Calculated properties

crystal	space group	system	functional	remark	result
amorphous InGaZnO4 with 6.9 OH per nm²	-	band of the O-H stretch of hydrogen-bonded OH bonded to two Zn (one mode per cell) at the reacting site after the step O-SiH2(NEt2)* + H2O → O-SiH2(OH)* + HNEt2 (earlier: SiH2(NEt2)2 binds at O-H and loses NEt2 as HNEt2), 1.2 nm² cell	r2SCAN+rVV10	not checked against measurements; one small patch, and a learned potential made the glass; the product may have lower forms	surface-normal component of the infrared intensity per cell 44 km/mol
clean Si(001)-2×1	-	band of the umbrella of CH3 bonded to Si (one mode per cell) at the reacting site after the step SiH3CH3(g) → SiH2CH3* + H* (at the two atoms of one dimer (bare Si and bare Si)), 2.4 nm² cell	DFT-PBEsol	not checked against measurements; the product may have lower forms	surface-normal component of the infrared intensity per cell 1.8 km/mol
hydroxylated bixbyite In2O3(111), with 3.4 bridging OH per nm²	-	etch step *In + *OH + HCl(g) + H2O(g) → *In-Cl + H2O(g) + H2O(g) (HCl turning OH into H2O, with H2O as the proton's relay), 1.78 nm² cell	r2SCAN+rVV10	-	change in supercell dipole along the outward surface normal, from the pre-reaction surface to the post-reaction surface free of gaseous products -0.33 e Å
decomposition of CH4* to CH3* + H* on Co/Si-terminated CoSi(100) preloaded with 6.8 CH3/nm²	-	in-plane cell area 1.17 nm²	rev-vdW-DF2	not checked against measurements; the layer rearranges into a higher form than its reference, and a lower one may exist	reaction energy for separately adsorbed reactants and products 0.85 eV
wurtzite GaN	P63mc	Ca on Ga's site next to P on N's site, net spin 1 μB at charge +2 and 0 μB at charge +1, in a metastable form at charge +1	DFT-HSE06	it has rearranged away from the named sites; one charge is never the lowest (negative U); such energies were too low in their lab check	vertical emission energy for radiative capture of an electron by the defect in charge state +2 1.71 eV; E_abs for electron photoemission to the conduction band from q = +1 (vertical) 3.16 eV; vertical transition energy for radiative hole capture, initial charge state +1 0.06 eV; vertical excitation energy from the VBM to the defect level, initial charge state +2 1.51 eV
Ag at the coincidence boundary between Cu (111) and Mo (110)	-	areal solute density 1/1.11 nm⁻², commensurate 10:8 surface cells, θ = 5.3°, ε(Mo) = 0.3%, -1.7%	DFT-r2SCAN	not checked against measurements; an idealized interface, with no sites tried inside the Mo	impurity segregation energy from substitutional solution in bulk copper, energetically most favourable site (negative if bound) -0.08 eV
phosphorus vacancy near the interface of Al2O3 with the In-terminated (001) surface of InP	-	7.9 Å into the InP from interface 2, the lower cation-terminated (001) face of InP against Al2O3, at a site bonded to 4 In	DFT-r2SCAN	one site in one model; the same calculation in HSE06 missed its lab check	ε(+3/+1) − E_VBM, InP 0.04 eV; ε(+1/-1) − E_VBM, InP 0.73 eV
AlN(10-10), with one OH on each top Al and one H on each top N	-	band of the N-H stretch of weakly hydrogen-bonded NH bonded to three Al (one mode per cell) at the reacting site before the step O-H* + HfCl4 → O-HfCl3* + HCl, 0.9 nm² cell	HSE06-D3(BJ)	-	harmonic vibrational frequency 3394 cm⁻¹
bare Pt(111) surface	-	ordered monolayer of the alkyne C12H5F17 (R-C≡CH → RCC* + ½ H2, R = 1H,1H,2H,2H-perfluorodecyl), packing density 3 molecules/nm², 1 per supercell	rev-vdW-DF2	this kind of calculation missed its lab check	d_SAM (top uncoated-surface atom to top adsorbate atom, excl. H) 12.2 Å
Hf1 O4 Si1	I4_1/amd	Er substituting for Si (ErSi)	DD-RSH-CAM	this charge state isn't settled	minimum Er–O interatomic distance in charge state +3 1.98 Å; erbium displacement from the lattice site in the +3 charge state 1.54 Å; minimum Er–O interatomic distance in charge state +2 2.02 Å; erbium displacement from the lattice site in the +2 charge state 1.39 Å; minimum Er–O interatomic distance in charge state +1 2.00 Å; erbium displacement from the lattice site in the +1 charge state 0.63 Å
amorphous gallium-zinc oxide (2:1 Ga:Zn)	-	O atom (bonded to 1 Ga and 3 Zn at 1.81 to 2.46 Å), defect-free, melt-quenched sample 7	LAK on r2SCAN geometries	such values missed their lab check; a learned potential made the glass	C_Q(¹⁷O) 3.58 MHz
otherwise unpassivated InAs(110) surface	-	reaction CH3* → CH2* + H* (decomposition of an adsorbed fragment; the group's H moves to a surface As atom that is bonded to its site, and its C atom bonds to a surface In atom that is two bonds from its site) at two bonded surface atoms (In-CH3 and As-H), A = 1.57 nm² per surface cell	HSE06-D3(BJ)//r2SCAN+rVV10	not checked against measurements	reaction energy 1.97 eV
perovskite SrZrO3 with 2 Gd substituting for Sr and 1 Sr vacancy per 8 formula units	-	most stable configuration found, stress-free, Pm symmetry, pseudocubic setting (a ≤ b ≤ c)	DFT-PBEsol	not checked against measurements; includes local shifts around the defects	average polar displacement of Zr along a 0.039 Å; mean polar off-centring of zirconium along the b axis 0.000 Å; average c-axis polar displacement of zirconium atoms 0.041 Å
hexagonal SiC (4H, P6₃mc) containing 7.6×10²⁰ Mg atoms/cm³ in place of 1.56% of the C atoms	-	neutral charge state, periodic dopant images, hexagonal site coordinated by 4 Si, cell held at the pristine r2SCAN lattice, point symmetry m (Cs), SOC neglected	TASK on r2SCAN geometries	not checked against measurements; another form is close in energy, and other methods may prefer it	net magnetisation per impurity atom 2 μ_B; atom-resolved magnetic moment M(Mg) 0.10 μ_B; local magnetic moment on the neighbors of Mg 0.58 μ_B
a free-standing (001) film of 10 cation layers cut from α-PbO2-type (Pbcn) SnO2	-	indexed on a 4.7 × 5.7 × 5.2 Å cell, bare	one-shot HSE06 on r2SCAN+rVV10 orbitals and geometries	not checked against measurements; the k-mesh can miss a band edge	average bulk-based EA of the two surfaces 5.96 eV
B1 MgO	-	Li–Ga complex (LiMg–GaMg), charge -1, spin 1/2, about C2v symmetry, nucleus: Mg with 6 O at 2.07 to 2.14 Å, 4.09 Å from the atom with the most spin, mean of 2 alike	DD-PBE0 on HSE06 geometries	this charge is never the stable one; the isotropic part lacks core polarization	isotropic HFCC of magnesium-25 -5.87 MHz; b(²⁵Mg) = (A∥ − a)/2 -0.29 MHz
amorphous indium-gallium oxide (2:1 In:Ga)	-	In atom (bonded to 5 O; 3.51 Å from the defect) at two interstitial H from a split H2 (charge 0; as one H on metal and a hydroxyl; the metals nearest to either H are In at 1.8 Å, Ga at 2.6 Å, In at 2.7 Å, In at 2.7 Å and In at 2.8 Å)	LAK on r2SCAN geometries	such values missed their lab check, which had only other elements; a learned potential made the glass	indium-115 quadrupolar coupling C_Q 198 MHz
Al2 Cu1	I4/mcm	random distribution of Pt on the Cu sublattice, c = 11.9/100 per lattice site, or 36% relative to Cu sites only	r2SCAN on PBEsol geometries	-	approximate Cu share of the projected DOS at the Fermi level 32 %; approximate Al share of the projected DOS at the Fermi level 41 %; approximate Pt share of the projected DOS at the Fermi level 27 %
Al3 Y1	P6_3/mmc	vacancy–N complex (V_{Y}–N_{i})	LAK + defect scattering theory	not checked against measurements; only metastable, as the same atoms are lower as a pair	orientationally averaged specific residual resistivity (dilute limit) 56.6 μΩ cm per at.%
polar orthorhombic (Pca21) ZrO2 with Y on 6.25% of the cation sites and W on 3.12% of the cation sites	-	stress-free, one quasi-random Zr29Y2WO64 cell	DFT (LDA)	-	mean static dielectric constant at fixed strain 25.1; static dielectric tensor component ε11 at fixed strain, with 1 along the long axis a 21.6; static dielectric constant along b at fixed strain 27.5; low-frequency dielectric constant along [001], the polar axis, at constant strain 26.1
Al1 P1	F-43m	Al-site Cu in the core of the 30° Al-core Shockley partial, Burgers vector 1/6⟨112⟩, line along ⟨110⟩, glide plane (111), core structure: glide set, with its core atoms paired along the line, one defect per 15.5 Å of line	DFT-r2SCAN	this method missed its lab check in Si	defect–dislocation interaction energy, attraction counted as positive, Fermi energy 1.04 eV above the valence band edge 1.89 eV; defect–dislocation interaction energy, attraction counted as positive, Fermi energy 1.85 eV above the valence band edge 0.40 eV
ordered In0.125Al0.875N	Cm	Pd interstitial (Pd_{i}), ordered alloy, μ(Pd) = -1.53 eV vs. the pure element	r2SCAN with HSE06 band edges	a lower state may be missing; not checked against measurements	E_form at the VBM (q = +1) 5.30 eV; E_form at the VBM (q = 0) 6.96 eV; formation energy for EF in the middle of the band gap 6.96 eV
amorphous In-Ga-Zn oxide (In:Ga:Zn = 3:2:1)	-	O atom (bonded to 2 In, 1 Ga and 1 Zn; 3.58 Å from the defect) at an O vacancy (charge +2; the missing O was bonded to 1 In, 2 Ga and 1 Zn; nearest metals Zn at 2.4 Å, Ga at 2.5 Å, In at 2.8 Å, Ga at 2.9 Å and Ga at 3.5 Å)	LAK on r2SCAN geometries	such values missed their lab check; a learned potential made the glass; the sign means little, as η is near 1	C_Q(¹⁷O) 2.08 MHz
reaction AlCl2F* → AlCl2* + F* on Al/Ir-terminated IrAl(110) precovered with 11.7 F per nm²	-	in-plane cell area 1.02 nm²	harmonic transition-state theory on optB88-vdW//rev-vdW-DF2	the same calculation in rev-vdW-DF2 missed its lab check on clean surfaces' barriers; the surface itself rearranges; an adsorbed state may be short-lived; the layer has a lower arrangement that the search missed; the layer rearranges into a higher form than its reference, and a lower one may exist; may include a further rebuilding of the surface; only an estimate, as no saddle converged; may be too fast, as any rise to the separated fragments isn't counted	decadic logarithm of the forward rate coefficient in s⁻¹ at 200 °C -3.1; decadic logarithm of the forward rate coefficient in s⁻¹ at 300 °C -0.2; decadic logarithm of the forward rate coefficient in s⁻¹ at 400 °C 1.8
zinc-blende CdTe	F-43m	F on Te's site next to a vacancy of Cd, charge +1, atom: Te with 1 Te at 2.81 Å and 2 Cd at 2.87 to 2.91 Å, 2.2 Å from the defect	PBEsol ΔSCF on r2SCAN geometries	such values missed their lab check, which had only other elements; less sure, as charge may have moved towards the hole	change in tellurium 3d binding energy from its perfect-crystal value 0.58 eV
α-cristobalite SiO2(101) with 4.9 F atoms per nm²	-	ligand transfer F* + Al(C2H5)3 → C2H5* + AlF(C2H5)2, which hands C2H5 to a top Si atom (originally bonded to 3 O and 1 F), surface area of 1.63 nm² per cell	rev-vdW-DF2//r2SCAN+rVV10	r2SCAN+rVV10 missed its lab check on barriers; a higher saddle may lie on the way	reaction barrier with respect to the adsorbed reactant 0.77 eV; ETS relative to the separated reactants 0.23 eV; reverse barrier from the adsorbed products 1.50 eV; overall activation energy with desorption included, taken as the largest climb from any state to a later one 0.77 eV
ordered Hf0.5Zr0.5O2	Pc	H–Al complex (H_{i}–Al_{Zr}), polar orthorhombic phase, Hf and Zr in alternate (001) planes, charge +1, spin 1/2, about C1 symmetry, nucleus: H with 1 O at 0.98 Å and 1 Hf at 2.46 Å, part of the defect, 3.36 Å from the atom with the most spin	PBEsol on HSE06 geometries	a lower, rearranged state exists	isotropic component of the ¹H hyperfine tensor 0.08 MHz; axial component b of the ¹H hyperfine tensor (with A∥ = a + 2b) 1.80 MHz; integrated spin magnetization in the atom's Voronoi volume 0.002 electrons
additional B atom in a-Ta4N5	-	in one cell, at the highest saddle of the easiest endless path, with nearby atoms N 1.44, N 1.46, Ta 2.36, Ta 2.39, Ta 2.41, Ta 2.62, Ta 2.77 Å away, without zero-point energy	PBEsol on rescaled r2SCAN geometries	not checked against measurements; a most stable site has a host atom moved to another place, and a lower one may have been missed; the chain of hops may not join up in DFT; for H in metallic glasses such barriers are mostly above the measured ones; a learned potential made the glass	diffusion activation energy ED 3.14 eV
GaF3(s)	R-3c	etch reaction GaF3(s) + 2 N2H4(g) → GaF3(N2H4)2(g)	ωB97M-V//r2SCAN+rVV10	only r2SCAN+rVV10 has a lab check's verdict	energy change of the overall reaction per etched atom 0.02 eV
non-crystalline Ga2O3	-	Ga atom (bonded to 4 O; 3.90 Å from the defect) at an O vacancy with one H 2.6 Å away (charge -1; as H on metal; the missing O was bonded to 4 Ga; the metals nearest to the vacant site are Ga at 1.5 Å, Ga at 1.8 Å, Ga at 2.3 Å, Ga at 2.3 Å and Ga at 3.3 Å)	LAK on r2SCAN geometries	such values missed their lab check; a learned potential made the glass; metals trap two of the electrons	nuclear quadrupole coupling constant C_Q of ⁷¹Ga -20.3 MHz
m-HfO2(-111) (hydroxylated, terminal OH 2.3/nm², bridging OH 2.3/nm²)	-	ordered monolayer of the silanetriol C8H20O3Si (O-H* + R-Si(OH)3 → O-Si(OH)2R* + H2O, R = octyl), packing density 2.29 molecules/nm², 1 per supercell	rev-vdW-DF2	not checked against measurements; the silanes aren't cross-linked; protons moved, so the layer isn't quite the equation's product; includes a rearrangement of the surface	grafting energy per molecule from the vapour onto the ungrafted surface (favourable when negative) -2.12 eV; grafting energy per unit area from the vapour onto the ungrafted surface (negative = favourable) -4.9 eV/nm²
Si2 V1	P6_222	O atoms randomly occupying interstitial sites, 5.8 per 100 host sites, ferromagnetic initial configuration	LDA on PBEsol geometries	the interstitials may not be on their most stable site; not fully relaxed	density of states at the Fermi level 0.52 states/(eV atom)